* rhombohedral La$_{2}$MgNiO$_{6}$ (R$\bar{3}$, rhombohedral): Boltzmann equation in r2SCAN+U relative contribution of phonon coherences to the lattice thermal conductivity at 300 K (BTE, r2SCAN+U) 11.85 %, ratio of maximum to minimum directional lattice thermal conductivity at 300 K from the Boltzmann transport equation with r2SCAN+U 1.26, r2SCAN+U BTE phonon thermal conductivity κ$_{ph}$ in the direction of poorest heat conduction at 300 K 2.73 W m-1 K-1, mean relative phonon linewidth at 300 K (BTE, r2SCAN+U) 2.67 %, average lattice thermal conductivity at 300 K from the Boltzmann transport equation with r2SCAN+U 2.96 W m-1 K-1